Formula; Symmetry; Case; Functional; Remark; Result
the gas-phase dissociative electron attachment e⁻ + Ni(OH)(dmap) → Ni(OH) + dmap⁻; -; dmap: 1-dimethylamino-2-propoxo; PBE0-D3(BJ)//ωB97X-D3(BJ); not checked against measurements; thermochemical threshold at 0 K 2.70 eV
rutile germanium(IV) oxide; -; Sb_Ge-Al_Ge complex, defect charge of 0; DFT (r2SCAN); -; "Bader charge of one Ge atom 4.2 Å from the defect center 2.59 e; Bader charge of one Ge atom 4.4 Å from the defect center 2.59 e"
amorphous In-Zn mixed oxide with a molar In-to-Zn ratio of 1:1; -; "Zn atom (bonded to 4 O; 3.82 Å from the defect) at an O vacancy holding one H (charge +1; as H on metal; the missing O was bonded to 1 In and 2 Zn; nearest metals Zn at 1.8 Å, Zn at 1.9 Å, In at 2.4 Å, In at 3.4 Å and Zn at 3.5 Å)"; DFT (r2SCAN); "such values missed their lab check; a learned potential made the glass"; "QCC C_Q for Zn-67 17.3 MHz; electric-field-gradient (EFG) asymmetry η 0.58"
RuO(OH) adsorbed on the Al/Ru-terminated RuAl(110) surface; -; -; optB88-vdW//rev-vdW-DF2; the same calculation in rev-vdW-DF2 missed its lab check; ΔE_f (vs. Ru(s), H2O(g), H2(g)) -0.03 eV
4H-carborundum; P6_3mc; Sc_Si-O_C complex, hexagonal C site plus cubic (k) Si site, M(q = +1) = 0 μ_B, M(q = 0) = 1 μ_B; r2SCAN + one-dimensional multiphonon theory with HSE06 coupling; "from an extrapolated curve; near or past the s-wave limit, so it only shows fast capture; such values missed their lab check badly, and real capture can be far faster"; σ_n (direct multiphonon, 300 K, q = +1) 5.8e-14 cm²
bare bixbyite-type Y2O3(111); -; reaction YCl3(CH3CN)* + 3 H* (on O) → Y vacancy holding 3 H + YCl3(CH3CN)(g) at a top Y atom (originally bonded to 5 O), in-plane supercell area: 1.94 nm2; RPBE//r2SCAN+rVV10; "not checked against measurements; a state may be metastable"; desorption energy (E_des) of the etch product 3.79 eV
SiO2/4H-SiC (polar faces); -; "Si atom (bonded to 1 O at 1.64 Å, 2 C at 1.90 to 1.98 Å and 1 Si at 2.40 Å; 1.9 Å from the defect's centre; 0.6 Å into the 4H-SiC from the interface at the Si face (0001) of 4H-SiC) at a C vacancy (charge -2; 1.3 Å into the 4H-SiC from the interface at the Si face (0001) of 4H-SiC) in a stack"; HSE06 ΔSCF; "atoms' shifts narrowly missed their lab check; one small model of the interface; the frozen core made Si's shifts 12% too large in test molecules"; Si 2p core-level shift relative to the same atom in the defect-free structure -1.99 eV
bare anatase TiO2(101); -; "C atom (in C2H6N; bonded to 3 H and N; one of 2 alike) of the adsorbed product of the step Hf(NMe2)4 → Hf(NMe2)3* + NMe2*, coverage 0.86 per nm²"; PBEsol ΔSCF on r2SCAN+rVV10 geometries; "not checked against measurements; the product may have lower forms"; core-level C 1s binding-energy shift relative to C bonded to 3 H and N in gaseous Hf(NMe2)4, a mean over 8 such atoms -0.40 eV
IrO2; P42/mnm; cleavage on the (101) plane, rutile-type structure, cut between atomic planes 0.99 Å apart, with O outermost on both sides; DFT (r2SCAN); -; "areal density of broken bonds 16.2 per nm²; P-wave modulus perpendicular to the plane 534 GPa"
the reaction Ru(CO)5* → Ru(CO)4* + CO* on Ru(0001) precovered with 3.8 CO per nm²; -; 1.59 nm² cell; harmonic transition-state theory on optB88-vdW//rev-vdW-DF2; "the same calculation in rev-vdW-DF2 missed its lab check on clean surfaces' barriers; a ligand is bound by another atom than usual; it may split as it lands; the saddle is mainly another motion than the bond's breaking; may be too fast, as any rise to the separated fragments isn't counted"; "log10 k_fwd (s⁻¹) at 200 °C 13.0; log10 k_fwd (s⁻¹) at 300 °C 13.1; log10 k_fwd (s⁻¹) at 400 °C 13.1"
clean GaAs(110) surface; -; "surface Ga atom (bonded to 2 As, and to 2 F of the adsorbate; 0.5 Å below the adsorbate-free surface's top heavy atom) beside reacted ClF3 (split into Cl (on As), F (on As) and 2 × F (on Ga)), areal coverage of 0.74 per square nanometer"; r2SCAN ΔSCF on r2SCAN+rVV10 geometries; "its lab check passed, but had no case like this; other products may be lower"; "Ga 2p3/2 CLS relative to the substrate component 0.43 eV; initial-state contribution to the Ga 2p3/2 core-level shift relative to the substrate peak -0.44 eV; ΔBE_final(Ga 2p3/2) vs. substrate peak 0.87 eV"
ZrN (zirconium(III) nitride); Fm-3m; S trapped at a vacancy of Zr, S coordination: 1 N, incl. E_f(V_Zr) vs. elemental Zr, S source: S2 gas; RPBE on rescaled r2SCAN geometries; not checked against measurements; "solution energy without ZPE correction 5.24 eV; dissolution energy with r2SCAN zero-point correction 5.28 eV"